| compound | case | method | remark | result |
|---|---|---|---|---|
| a-InGaZnO₄ at a low density of 4.75 g/cm³ | O atom (neighbours Ga at 1.82 Å (which has 3 O), Ga at 1.84 Å (4 O), In at 2.27 Å (5 O); 3.22 Å from the defect) at an O vacancy (charge +1; the missing O was bonded to 1 In, 2 Ga and 1 Zn; nearest metals Ga at 1.9 Å, Ga at 2.1 Å, In at 2.3 Å, Zn at 2.5 Å and Ga at 2.9 Å) | HSE06 on r²SCAN geometries | a learned potential made the glass; this form is never the stable one in HSE06 | local s spin magnetization inside the PAW sphere 0.008 electrons; p spin population ρp inside the atom's PAW sphere 0.054 electrons |
| amorphous In-Ga-Zn-O (In:Ga:Zn = 3:2:1) | In atom (neighbours O at 2.08, 2.14, 2.16, 2.16 and 2.25 Å; nearest metal Zn at 3.07 Å; 4.17 Å from the defect) at an O vacancy holding one H (charge 0; as H on metal; the missing O was bonded to 1 In, 1 Ga and 1 Zn; nearest metals Zn at 1.9 Å, Ga at 1.9 Å, In at 2.2 Å, Ga at 3.3 Å and Ga at 3.8 Å) | HSE06 on r²SCAN geometries | a learned potential made the glass; this form is never the stable one in HSE06 | local s spin magnetization inside the PAW sphere 0.004 electrons; p spin population ρp inside the atom's PAW sphere 0.002 electrons; d contribution to the atomic spin moment inside the PAW sphere 0.001 electrons |
| amorphous indium-gallium oxide (1:2 In:Ga) | In atom (neighbours O at 2.09, 2.09, 2.13, 2.16 and 2.21 Å; nearest metal Ga at 3.11 Å; 3.81 Å from the defect) at an O vacancy (charge +1; the missing O was bonded to 4 In; nearest metals In at 2.2 Å, In at 2.3 Å, In at 2.3 Å, Ga at 3.3 Å and Ga at 3.6 Å) | LAK on r²SCAN geometries | a learned potential made the glass; it may ionize in a larger cell; this form is never the stable one in HSE06 | local s spin magnetization inside the PAW sphere 0.004 electrons; p spin population ρp inside the atom's PAW sphere 0.000 electrons; d contribution to the atomic spin moment inside the PAW sphere 0.001 electrons |
| amorphous In-Zn oxide (In:Zn = 2:1) | In atom (neighbours O at 2.13, 2.13, 2.14, 2.17 and 2.22 Å; nearest metal In at 3.19 Å; 2.17 Å from the defect) at an O vacancy (charge +1; the missing O was bonded to 3 In; nearest metals In at 1.9 Å, In at 2.1 Å, In at 2.2 Å, Zn at 3.5 Å and Zn at 3.6 Å) | HSE06 on r²SCAN geometries | a learned potential made the glass; the structure isn't a minimum in HSE06; it may ionize in a larger cell; this form is never the stable one in HSE06 | local s spin magnetization inside the PAW sphere 0.011 electrons; p spin population ρp inside the atom's PAW sphere 0.007 electrons; d contribution to the atomic spin moment inside the PAW sphere 0.004 electrons |
| amorphous gallium-zinc oxide (2:1 Ga:Zn) | Ga atom (neighbours O at 1.82, 1.84, 1.88 and 1.89 Å; nearest metal Zn at 3.06 Å; 4.66 Å from the defect) at an O vacancy (charge +1; the missing O was bonded to 2 Ga and 2 Zn; nearest metals Ga at 1.8 Å, Ga at 2.0 Å, Zn at 2.5 Å, Zn at 2.5 Å and Zn at 2.8 Å) | r2SCAN | a learned potential made the glass; this form is never the stable one in HSE06 | local s spin magnetization inside the PAW sphere 0.002 electrons; p spin population ρp inside the atom's PAW sphere 0.001 electrons; d contribution to the atomic spin moment inside the PAW sphere 0.000 electrons |
| amorphous In-Ga-Zn-O (In:Ga:Zn = 1:1:2) | O atom (neighbours Ga at 1.81 Å (which has 3 O), Zn at 1.94 Å (4 O), Zn at 1.96 Å (4 O); 3.23 Å from the defect) at an O vacancy (charge +1; the missing O was bonded to 1 In, 1 Ga and 2 Zn; nearest metals Ga at 1.9 Å, Zn at 1.9 Å, In at 2.1 Å, Zn at 2.4 Å and In at 3.3 Å) | HSE06 on r²SCAN geometries | a learned potential made the glass; it may ionize in a larger cell; this form is never the stable one in HSE06 | local s spin magnetization inside the PAW sphere 0.003 electrons; p spin population ρp inside the atom's PAW sphere 0.060 electrons |
| amorphous gallium-zinc oxide (1:5 Ga:Zn) | Zn atom (neighbours O at 1.92, 1.94, 1.96 and 2.02 Å; nearest metal Ga at 2.70 Å; 2.36 Å from the defect) at interstitial H (charge 0; as H on metal; nearest metals Zn at 1.7 Å, Zn at 1.7 Å, Zn at 2.4 Å, Ga at 3.0 Å and Ga at 3.3 Å) | HSE06 on r²SCAN geometries | a learned potential made the glass; this form is never the stable one in HSE06 | local s spin magnetization inside the PAW sphere -0.002 electrons; p spin population ρp inside the atom's PAW sphere -0.003 electrons; d contribution to the atomic spin moment inside the PAW sphere 0.002 electrons |
| amorphous gallium-zinc oxide (1:1 Ga:Zn) | Zn atom (neighbours O at 1.98, 1.99, 2.04 and 2.07 Å; nearest metal Ga at 2.87 Å; 4.38 Å from the defect) at an O vacancy holding one H (charge 0; as H on metal; the missing O was bonded to 2 Ga and 2 Zn; nearest metals Ga at 1.8 Å, Ga at 1.8 Å, Zn at 2.3 Å, Zn at 2.3 Å and Zn at 3.5 Å) | HSE06 on r²SCAN geometries | a learned potential made the glass; this form is never the stable one in HSE06 | local s spin magnetization inside the PAW sphere 0.003 electrons; p spin population ρp inside the atom's PAW sphere 0.000 electrons; d contribution to the atomic spin moment inside the PAW sphere 0.001 electrons |
| amorphous Ga-Zn oxide (Ga:Zn = 1:2) | H atom (neighbours Zn at 1.73 Å (which has 4 O), Zn at 1.92 Å (4 O); nearest O at 2.49 and 2.51 Å) with the most spin in its sphere at interstitial H (charge 0; as H on metal; nearest metals Zn at 1.7 Å, Zn at 1.9 Å, Zn at 2.9 Å, Zn at 3.0 Å and Ga at 3.1 Å) | LAK on r²SCAN geometries | a learned potential made the glass; this form is never the stable one in HSE06 | local s spin magnetization inside the PAW sphere 0.170 electrons |
| amorphous gallium-zinc oxide (5:1 Ga:Zn) | Ga atom (neighbours O at 1.83, 1.83, 1.85 and 1.91 Å; nearest metal Ga at 2.96 Å; 3.72 Å from the defect) at an O vacancy (charge +1; the missing O was bonded to 2 Ga and 1 Zn; nearest metals Ga at 1.6 Å, Ga at 1.7 Å, Zn at 2.2 Å, Ga at 2.9 Å and Ga at 3.2 Å) | r2SCAN | a learned potential made the glass; this form is never the stable one in HSE06 | local s spin magnetization inside the PAW sphere 0.007 electrons; p spin population ρp inside the atom's PAW sphere 0.004 electrons; d contribution to the atomic spin moment inside the PAW sphere 0.001 electrons |
| amorphous In-Ga-Zn-O (In:Ga:Zn = 1:4:1) | Ga atom (neighbours O at 1.83, 1.84 and 1.86 Å; nearest metal Zn at 2.81 Å; 1.77 Å from the defect) with the most spin in its sphere at an O vacancy (charge +1; the missing O was bonded to 2 Ga and 1 Zn; nearest metals Zn at 1.8 Å, Ga at 1.8 Å, Ga at 2.3 Å, Zn at 3.5 Å and In at 3.6 Å) | HSE06 on r²SCAN geometries | a learned potential made the glass; this form is never the stable one in HSE06 | local s spin magnetization inside the PAW sphere 0.097 electrons; p spin population ρp inside the atom's PAW sphere 0.115 electrons; d contribution to the atomic spin moment inside the PAW sphere 0.013 electrons |
| amorphous In-Ga-Zn-O (In:Ga:Zn = 2:1:2) | In atom (neighbours O at 2.10, 2.12, 2.13, 2.20, 2.21 and 2.60 Å; nearest metal Ga at 2.92 Å; 4.95 Å from the defect) at an O vacancy (charge +1; the missing O was bonded to 1 In, 1 Ga and 1 Zn; nearest metals Ga at 1.9 Å, Zn at 2.1 Å, Zn at 2.6 Å, In at 3.0 Å and Ga at 3.7 Å) | HSE06 on r²SCAN geometries | a learned potential made the glass; this form is never the stable one in HSE06 | local s spin magnetization inside the PAW sphere 0.004 electrons; p spin population ρp inside the atom's PAW sphere 0.005 electrons; d contribution to the atomic spin moment inside the PAW sphere 0.002 electrons |
| Ga₂O₃ in the amorphous state | Ga atom (neighbours O at 1.87, 1.89, 1.91, 1.95 and 1.96 Å; nearest metal Ga at 2.89 Å; 2.53 Å from the defect) at interstitial H (charge 0; as unbonded H; nearest metals Ga at 2.4 Å, Ga at 2.4 Å, Ga at 2.5 Å, Ga at 2.7 Å and Ga at 3.0 Å) | r2SCAN | a learned potential made the glass; this form is never the stable one in HSE06 | local s spin magnetization inside the PAW sphere -0.002 electrons; p spin population ρp inside the atom's PAW sphere -0.003 electrons; d contribution to the atomic spin moment inside the PAW sphere 0.001 electrons |
| amorphous In-Ga-Zn oxide (In:Ga:Zn = 1:2:1) | O atom (neighbours Ga at 1.83 Å (which has 4 O), Ga at 1.87 Å (4 O), Zn at 1.97 Å (4 O); 2.59 Å from the defect) at interstitial H (charge 0; as H on metal; nearest metals Zn at 1.9 Å, Ga at 2.7 Å, Ga at 3.0 Å, Ga at 3.2 Å and Zn at 3.4 Å) | LAK on r²SCAN geometries | a learned potential made the glass; the structure isn't a minimum in HSE06; this form is never the stable one in HSE06 | local s spin magnetization inside the PAW sphere 0.004 electrons; p spin population ρp inside the atom's PAW sphere 0.031 electrons |
| amorphous In-Ga-Zn-O (In:Ga:Zn = 2:1:3) | O atom (neighbours Zn at 1.99 Å (which has 4 O), In at 2.17 Å (5 O), In at 2.17 Å (6 O), In at 2.22 Å (4 O); 2.69 Å from the defect) at an O vacancy holding one H (charge 0; as H on metal; the missing O was bonded to 3 In and 1 Zn; nearest metals In at 2.0 Å, In at 2.1 Å, Zn at 2.4 Å, Zn at 3.2 Å and Zn at 3.2 Å) | r2SCAN | a learned potential made the glass; it may ionize in a larger cell; this form is never the stable one in HSE06 | local s spin magnetization inside the PAW sphere 0.010 electrons; p spin population ρp inside the atom's PAW sphere 0.057 electrons |
| amorphous In-Ga-Zn-O (In:Ga:Zn = 1:3:2) | In atom (neighbours O at 2.12, 2.13, 2.14 and 2.16 Å; nearest metal Zn at 2.77 Å; 2.59 Å from the defect) at an O vacancy holding one H (charge 0; as H on metal; the missing O was bonded to 1 In, 1 Ga and 2 Zn; nearest metals Ga at 1.6 Å, Zn at 1.9 Å, In at 2.6 Å, Zn at 2.6 Å and Zn at 3.6 Å) | HSE06 on r²SCAN geometries | a learned potential made the glass; it may ionize in a larger cell; this form is never the stable one in HSE06 | local s spin magnetization inside the PAW sphere 0.076 electrons; p spin population ρp inside the atom's PAW sphere 0.050 electrons; d contribution to the atomic spin moment inside the PAW sphere 0.015 electrons |